We ran DFT-r2SCAN on TiTaNb (P3m1) and found that its density of states at the Fermi energy including spin-orbit interaction is 1.24 per eV per atom and its spin-orbit-corrected cohesive energy E_coh is 6.14 eV/atom.
We ran DFT-r2SCAN on Co4Ni7Ir (P-1) and found that its density of states at the Fermi energy including spin-orbit interaction is 0.86 per eV per atom and its spin-orbit-corrected cohesive energy E_coh is 4.74 eV/atom.
When intermetallic Rh4Ir2Pd (R-3m, rhombohedral) is calculated with DFT-r2SCAN, the density of states at the Fermi energy including spin-orbit interaction is 1.25 per eV per atom.
We ran DFT-r2SCAN on Ta2Ni2Ru (P4/mbm) and found that its density of states at the Fermi energy including spin-orbit interaction is 0.61 per eV per atom and its spin-orbit-corrected cohesive energy E_coh is 6.34 eV/atom.
We ran r2SCAN+rVV10 on yttrium gold telluride (YAuTe2) (Amm2, orthorhombic) and found that its density of states at the Fermi energy including spin-orbit interaction is 0.18 per eV per atom.
When intermetallic Sc2AuAl (Amm2, orthorhombic) is calculated with DFT-r2SCAN, the density of states at the Fermi energy including spin-orbit interaction is 0.59 per eV per atom.
When intermetallic Ba3Sn4Bi (I4/mcm, tetragonal) is calculated with DFT-r2SCAN, the density of states at the Fermi energy including spin-orbit interaction is 0.55 per eV per atom.
When scandium hafnium nitride (Sc5HfN6) (C2/m, monoclinic) is calculated with DFT-r2SCAN, the density of states at the Fermi energy including spin-orbit interaction is 0.13 per eV per atom and the spin-orbit-corrected cohesive energy E_coh is 6.76 eV/atom.
When intermetallic CaAu2Al3 (C2/m, monoclinic) is calculated with DFT-r2SCAN, the density of states at the Fermi energy including spin-orbit interaction is 0.38 per eV per atom.
When intermetallic MgZr2Au (P4mm, tetragonal) is calculated with DFT-r2SCAN, the density of states at the Fermi energy including spin-orbit interaction is 0.39 per eV per atom.
When HfTiCAs (P-6m2, hexagonal) is calculated with DFT-r2SCAN, the density of states at the Fermi energy including spin-orbit interaction is 0.62 per eV per atom.
We ran DFT-r2SCAN on Ag7Au3Ga (P3m1) and found that its density of states at the Fermi energy including spin-orbit interaction is 0.33 per eV per atom.
When intermetallic V4Co2Ir3 (C2/m, monoclinic) is calculated with DFT-r2SCAN, the density of states at the Fermi energy including spin-orbit interaction is 0.82 per eV per atom and the spin-orbit-corrected cohesive energy E_coh is 5.54 eV/atom.
We ran DFT-r2SCAN on LaScAu4Zn2 (R-3m) and found that its density of states at the Fermi energy including spin-orbit interaction is 0.60 per eV per atom.
We ran DFT-r2SCAN on Ta4GeC2S (P-6m2, hexagonal) and found that its density of states at the Fermi energy including spin-orbit interaction is 0.39 per eV per atom.
We ran DFT-r2SCAN on intermetallic TaNb14Sn (P4/mmm, tetragonal) and found that its density of states at the Fermi energy including spin-orbit interaction is 1.15 per eV per atom.